DFT results

DFT-PBE run on spinel ZnRh₂O₄ finished: a = 8.610 Å [lab value: a = 8.52 Å (spinel)]
DFT-r2SCAN run on HfSnO₄ (Pmma), N atom occupying an O lattice site (next to 1 Hf and 1 Sn), with 6.25% nitrogen finished: a = 3.998 Å, lattice parameter b = 6.521 Å, cell parameter along the c axis = 9.418 Å, average nearest-neighbor distance at the 2-coordinate dopant site = 2.015 Å, per-atom volume change ΔV/V0 = 0.690 %
DFT-PBEsol run on cubic BSb finished: a = 5.225 Å, calculated density = 6.175 g/cm3, mean NN distance = 2.262 Å, mean separation ⟨d⟩ between antimony and its 4 closest neighbors = 2.262 Å
DFT-PBEsol run on NASICON-type PbTi₄P₆O₂₄ finished: a = 8.387 Å, cell parameter along the c axis = 22.67 Å
DFT-PBEsol run on WGeSi (I4mm) finished: a = 3.254 Å, cell parameter along the c axis = 8.002 Å
DFT-PBEsol run on ZrTi2N3 (P-3m1) finished: a = 3.061 Å, cell parameter along the c axis = 7.487 Å
DFT-PBEsol run on Ge₅Si₇ (P1), In atom occupying a Ge lattice site (site 5 of 5), 1 of 10 replaced finished: a = 3.929 Å, lattice parameter b = 6.811 Å, cell parameter along the c axis = 10.46 Å, average nearest-neighbor distance at the 4-coordinate dopant site = 2.525 Å, per-atom volume change ΔV/V0 = 1.863 %
DFT-r2SCAN run on Pb₃SnTi₂O₉ (P1) finished: a = 5.613 Å, lattice parameter b = 5.748 Å, cell parameter along the c axis = 6.943 Å